Computed values

Task: estimate the r2SCAN+rVV10 result for the (110) ordered CuInTe1.5S0.5 surface (C2).
Answer: surface energy 0.5 J/m²

Task: estimate the r2SCAN+rVV10 result for chalcopyrite cadmium silicon arsenide.
Answer: cell volume per atom 24 Å³/atom

Q: What does phonons alone in r2SCAN, at 300 K give for Sc4TaN5 (Immm)?
A: The electron λ_mfp (300 K, r2SCAN) is 5.1 nm.

Q: What does DFT-r2SCAN give for BaTlPb2 (P4/mmm)?
A: The ρ is 9.42 g/cm^3, the decomposition energy ΔE_d (compound minus competing phases) is 72 meV/atom, the cohesive energy E_c is 2.85 eV/atom and the DOS at the Fermi level is 0.63 per eV per atom.

Q: What does DFT-r2SCAN give for KPrSiSe4 (P2_1)?
A: The modulus of rigidity (G) is 13 GPa and the Young's modulus of elasticity is 32 GPa.

Task: estimate the DFT-r2SCAN result for Ca2Zn3Al6 (P-62m).
Answer: cell volume per atom 20 Å³/atom

Task: estimate the Boltzmann equation in r2SCAN, with Na's mass set to 87.6 result for NaCu3O2 (Ibam) (temperature: 300, mass of: Na, mass: 87.6).
Answer: relative coherence contribution to the lattice thermal conductivity at room temperature (BTE, r2SCAN, one element's mass changed) 6.85 %, four-phonon scattering fraction for heat-carrying modes at room temperature from the Boltzmann transport equation with r2SCAN and an altered atomic mass for one element 18.0 %, Λ_50 at room temperature (phonon BTE, r2SCAN, mass of one element changed) 12.4 nm, BTE-calculated LTC along the a axis at room temperature using r2SCAN with one element assigned a different mass 2.44 W/m·K, b-axis lattice thermal conductivity at room temperature (BTE, r2SCAN) with the atomic mass of one element changed 3.97 W/m·K and c-axis lattice thermal conductivity at room temperature from the Boltzmann transport equation in r2SCAN with the atomic mass of one element altered 3.91 W/m·K

Q: What does DFT-HSE06 give for CuAl3P2Se2 (P-4m2)?
A: The electron Fermi-surface complexity factor calculated with the HSE06 hybrid functional is 3.3, the m_e* (HSE06, lightest direction) is 0.30 m_0, the m_e* (HSE06, heaviest direction) is 20.1 m_0, the minimum vertical separation between the two lowest conduction bands near the CBM (HSE06) is 0.00 eV, the assured electron complexity factor (HSE06) is 3.2 and the assured conduction-band density of states effective mass at the HSE06 level is 0.96 m_0.

Task: estimate the DFT-r2SCAN result for the (110) Ti3MnCo4 surface (Im-3m).
Answer: surface energy 2.4 J/m²

Q: What does r2SCAN+DMFT at 600 K with a fixed double counting, paramagnetic, with an assumed rate for phonons give for Mn3SnH (Pm-3m)?
A: The ρ (paramagnetic, DMFT, T = 600 K) is 243 micro-ohm cm.

Q: What does DFT-r2SCAN give for CaZnOSe (P6_3mc)?
A: The piezoelectric d coefficient for hydrostatic loading is 3.0 pC/N, the minimum principal piezoelectric strain coefficient for a field along the polar axis is -5.4 pC/N, the highest piezoelectric charge constant in shear is 17.0 pC/N and the maximum thickness-shear electromechanical coupling coefficient k² is 8.5 %.

Task: estimate the r2SCAN+rVV10 result for the (0001) Sr2AsCl surface (R-3m).
Answer: surface energy 0.4 J/m²

Task: estimate the DFT-r2SCAN result for SrMg(CO3)2 (R-3).
Answer: BTE-calculated LTC along the a axis at room temperature using r2SCAN 2.58 W/m·K, component of the lattice thermal conductivity tensor along b at room temperature (DFT-r2SCAN, BTE) 2.58 W/m·K, phonon thermal conductivity along the c axis at room temperature from r2SCAN Boltzmann transport calculations 1.94 W/m·K, phonon mean free path at which the normalized cumulative κ_L reaches 0.5 (BTE with r2SCAN, T = 300 K) 5.6 nm, Tr(κ_L)/3 of the isotopically pure material at room temperature (BTE, r2SCAN functional) 2.38 W/m·K and 4-phonon to total scattering rate ratio for heat-carrying modes (phonon BTE, r2SCAN, 300 K) 33.9 %

Task: estimate the r2SCAN+rVV10 result for La3CuSiSe7 (P6_3).
Answer: cell volume per atom 25 Å³/atom

Q: What does r2SCAN, for the best-conducting or the mean polarisation give for Fe2Co3Si (Cmmm) (remark: above a zero of ε1 at 1.20 eV that is too damped to count)?
A: The lowest plasmon energy ħω_p (highest-conductivity or averaged polarization) is 18.13 eV.

Q: What does r2SCAN+U give for FeVO4·H2O (P-1)?
A: The calculated E_g (direct) is 2.75 eV.

Task: estimate the DFT-r2SCAN result for Pb2(BO3)Br (P321).
Answer: formation energy -1.8 eV/atom

Task: estimate the DFT-r2SCAN result for Sc3Pt4In (Pmma).
Answer: ρ 12.10 g/cm^3, decomposition energy ΔE_d (compound minus competing phases) 17 meV/atom, cohesive energy E_c 5.81 eV/atom and DOS at the Fermi level 0.45 per eV per atom

Q: What does DFT-r2SCAN give for NbOsB (Pbam)?
A: The ρ is 13.25 g/cm^3, the decomposition energy ΔE_d (compound minus competing phases) is -24 meV/atom, the cohesive energy E_c is 7.51 eV/atom and the DOS at the Fermi level is 0.33 per eV per atom.

Task: estimate the DFT-r2SCAN result for D022 hafnium trialuminide.
Answer: twice the first moment of the Eliashberg function α²F(ω) in r2SCAN 173 meV², α²F-weighted log-average phonon energy from r2SCAN 23.8 meV and clean-limit depairing current density 0.00 MA/cm²

Task: estimate the strained cells' stresses (r2SCAN+rVV10) result for ordered GeSe0.5S0.5 (P-1).
Answer: input longitudinal modulus for the AMSET calculation 58 GPa

Q: What does DFT-r2SCAN give for the (100) surface of Nb3P (I-4)?
A: The surface energy is 2.4 J/m².

Task: estimate the DFT-r2SCAN result for Sc5HfC4 (C2/m).
Answer: net magnetic moment μ 0.1 μB/atom

Q: What does an independent-particle absorption spectrum (r2SCAN, shifted to G0W0's gap) give for LiSi2N3 (Cmc2_1)?
A: The calculated absorption onset relative to the band gap is 0.44 eV, the birefringence Δn at 589 nm is 0.025 and the refractive index at 589 nm is 1.93.